An O atom (bonded to 4 In; 3.74 Å from the defect) at an O vacancy holding one H (charge +1; as H on metal; the missing O was bonded to 1 In, 1 Ga and 1 Zn; nearest metals Ga at 1.8 Å, Zn at 2.0 Å, In at 2.2 Å, In at 3.3 Å and In at 3.7 Å) in In-Ga-Zn oxide (amorphous, 10:1:1 metal atomic ratio) was studied in LAK on r2SCAN geometries (remark: such values missed their lab check; a learned potential made the glass; the structure isn't a minimum in HSE06), where its quadrupole coupling C_Q of ¹⁷O equals 2.35 MHz.
Within LAK on r2SCAN geometries, an O atom (bonded to 3 Ga; 3.39 Å from the defect) at interstitial H (charge +1; as a hydroxyl; nearest metals Ga at 2.3 Å, Ga at 2.5 Å, In at 2.8 Å, Ga at 2.8 Å and In at 3.3 Å) in amorphous indium gallium oxide with an atomic In:Ga ratio of 1:5 (remark: such values missed their lab check; a learned potential made the glass; includes a lasting rearrangement of the glass) is found to have a quadrupole coupling C_Q of ¹⁷O of 3.73 MHz.
An O atom (bonded to 2 Ga and 1 Zn; 2.93 Å from the defect) at interstitial H (charge -1; as H on metal; nearest metals Zn at 1.7 Å, Ga at 1.7 Å, Zn at 2.5 Å, Ga at 2.9 Å and Ga at 3.1 Å) in amorphous Ga-Zn oxide (Ga:Zn = 5:1) was studied in LAK on r2SCAN geometries (remark: such values missed their lab check; a learned potential made the glass; usually not the lowest form at this charge), where its quadrupole coupling C_Q of ¹⁷O equals 4.93 MHz.
An O atom (bonded to 2 Ga and 2 Zn at 1.84 to 2.06 Å) in amorphous gallium zinc oxide with an atomic Ga:Zn ratio of 1:1 (defect-free quenched configuration #8) was studied in r2SCAN meta-GGA (remark: such values missed their lab check; a learned potential made the glass), where its quadrupole coupling C_Q of ¹⁷O equals -3.08 MHz and its field-gradient asymmetry η equals 0.23.
Within r2SCAN meta-GGA, an O atom (neighbours Ga at 1.93 Å (which has 4 O), Zn at 2.02 Å (4 O), Zn at 2.02 Å (4 O), In at 2.11 Å (4 O); 3.98 Å from the defect) at an O vacancy (charge 0; the missing O was bonded to 1 In, 2 Ga and 1 Zn; nearest metals In at 1.6 Å, Ga at 2.0 Å, Zn at 2.1 Å, Ga at 2.2 Å and Zn at 3.6 Å) in In-Ga-Zn oxide (amorphous, 1:3:2 metal atomic ratio) (remark: such values missed their lab check; a learned potential made the glass) is found to have a quadrupole coupling C_Q of ¹⁷O of -1.75 MHz and a field-gradient asymmetry η of 0.56.
Within r2SCAN meta-GGA, an O atom (bonded to 3 Ga and 1 Zn; to 1 In and 2 Ga without the defect; 2.60 Å from the defect) at interstitial H (charge -1; as H on metal; nearest metals In at 1.8 Å, Ga at 2.2 Å, Ga at 2.5 Å, Ga at 2.7 Å and In at 2.8 Å) in In-Ga-Zn oxide (amorphous, 1:4:1 metal atomic ratio) (remark: such values missed their lab check; a learned potential made the glass; usually not the lowest form at this charge; includes a lasting rearrangement of the glass) is found to have a quadrupole coupling C_Q of ¹⁷O of -3.21 MHz and a field-gradient asymmetry η of 0.08.
An O atom (bonded to 1 In and 3 Zn; 2.92 Å from the defect) at an O vacancy holding two H (charge 0; as two H on metals; the missing O was bonded to 2 In and 2 Zn; nearest metals Zn at 1.9 Å, In at 2.2 Å, In at 2.5 Å, Zn at 2.7 Å and Zn at 3.6 Å) in amorphous indium zinc oxide with an atomic In:Zn ratio of 1:5 was studied in r2SCAN meta-GGA (remark: such values missed their lab check; a learned potential made the glass), where its quadrupole coupling C_Q of ¹⁷O equals 1.97 MHz and its field-gradient asymmetry η equals 0.61.
Within r2SCAN meta-GGA, an O atom (bonded to 3 In; 3.64 Å from the defect) at an O vacancy (charge +2; the missing O was bonded to 2 In and 2 Zn; nearest metals Zn at 2.2 Å, In at 2.5 Å, Zn at 2.6 Å, In at 2.7 Å and Zn at 3.6 Å) in amorphous In-Ga-Zn oxide (In:Ga:Zn = 3:1:1) (remark: such values missed their lab check; a learned potential made the glass) is found to have a quadrupole coupling C_Q of ¹⁷O of 6.08 MHz and a field-gradient asymmetry η of 0.15.